{"formula": "second transition state in the aqueous cleavage of the Al-O bond of Al(OH)2(H2O)-OSi(OH)3 (a cluster model of a silicate of Al) by H2PO4⁻", "case": "3 further explicit waters, etchant at 1 mol/L, a path on which the metal first binds the new group; at this point: H transfer", "xc": "ωB97M-V/SMD//B3LYP-D4", "Al-O Wiberg bond order (bond to the leaving group)": 0.38, "intrinsic atomic orbital charge on the central Al [e]": 1.49, "intrinsic atomic orbital charge on the leaving O [e]": -0.94}
{"formula": "first saddle point along the Al–O bond-breaking path for AlF2(H2O)-OAl(OH)2(H2O) (Al2O3 cluster model) + HF + H3O⁺ in water", "case": "3 further explicit waters, etchant at 1 mol/L, its parts already together, a path on which the metal first binds the new group; at this point: Al-F forms", "xc": "ωB97M-V/SMD//B3LYP-D4", "Al-O Wiberg bond order (bond to the leaving group)": 0.45, "intrinsic atomic orbital charge on the central Al [e]": 1.65, "intrinsic atomic orbital charge on the leaving O [e]": -0.89, "Al-F Wiberg bond order (forming bond)": 0.11}
{"formula": "intermediate in the aqueous cleavage of the Al-O bond of [Al(OH)3-OSi(OH)3]⁻ (a cluster model of a silicate of Al) by F⁻", "case": "3 further explicit waters, etchant at 1 mol/L, a path on which the metal first binds the new group; at this point: with the bond whole and a new group other than water on the metal", "xc": "ωB97M-V/SMD//B3LYP-D4", "remark": "continuum solvation is poor at so high a charge", "Al-O Wiberg bond order (bond to the leaving group)": 0.59, "intrinsic atomic orbital charge on the central Al [e]": 1.53, "intrinsic atomic orbital charge on the leaving O [e]": -1.09, "Al-F Wiberg bond order (new bond)": 0.54}
{"formula": "first TS on the Al–O cleavage pathway for Cl⁻ attack on the Al2O3 model cluster Al(OH)2(H2O)-OAl(OH)2(H2O) in aqueous solution", "case": "3 further explicit waters, etchant at 1 mol/L, a path on which the metal first binds the new group; at this point: Al-Cl forms", "xc": "ωB97M-V/SMD//B3LYP-D4", "Al-O Wiberg bond order (bond to the leaving group)": 0.41, "intrinsic atomic orbital charge on the central Al [e]": 1.43, "intrinsic atomic orbital charge on the leaving O [e]": -0.91, "Al-Cl Wiberg bond order (forming bond)": 0.33}